- thermal ALD of Pt on Pt(111) from Pt(MeCp)(CH3)3, then HCHO, doses: 10 Pa for 2 s then 100 Pa for 10 s, with 5 s purges: a mean-field microkinetic model on RPBE//rev-vdW-DF2 (worse than guessing on published processes) (remark: this model missed its lab check; the model has no sink for the precursor's carbon, so any that stays limits growth; no growth of Pt; that may be false, as this functional puts deposition too far uphill) net Pt growth per cycle at 100 °C 0.00 atoms/nm², net Pt growth per cycle at 200 °C 0.00 atoms/nm², net Pt growth per cycle at 300 °C 0.00 atoms/nm², net Pt growth per cycle at 400 °C 0.00 atoms/nm²